{"formula": "(101̄0)-oriented trigonal lithium hexafluorozirconate surface", "case": "4.3 Å film", "xc": "LAK", "ionization potential (IP) [eV]": 9.25}
{"formula": "(001)-oriented scheelite thorium germanate surface", "case": "11.5 Å film", "xc": "LDA", "ionization potential (IP) [eV]": 7.06}